CdV₂O₄ [I4₁/a], temperature: 300 / Boltzmann equation in r2SCAN+U / mean width of the phonons, as a share of their frequency, in r2SCAN+U at 300 K: 1.4 % / share of the lattice thermal conductivity that is tunnelling between modes at 300 K by the Boltzmann equation in r2SCAN+U: 3.02 %
TlYS₂ [R3̄m] / DD-RSH-CAM with spin-orbit coupling / calculated excess of the least direct gap over the band gap by DD-RSH-CAM: 1.20 eV
CuGaSi2As4 [I-4], temperature: 300 / Boltzmann equation in r2SCAN / mean lattice thermal conductivity in r2SCAN at 300 K: 27.3 W/(m K) / lattice thermal conductivity in its worst direction at 300 K by the Boltzmann equation in r2SCAN: 25.97 W/(m K) / ratio of the best direction's lattice thermal conductivity to the worst's at 300 K by the Boltzmann equation in r2SCAN: 1.08 / mean width of the phonons, as a share of their frequency, at 300 K by the Boltzmann equation in r2SCAN: 0.43 % / share of the lattice thermal conductivity that is tunnelling between modes at 300 K by the Boltzmann equation in r2SCAN: 0.26 %
PbTh₂O₂(102) surface [I4/mmm] / r²SCAN / surface energy: 1.04 J/m2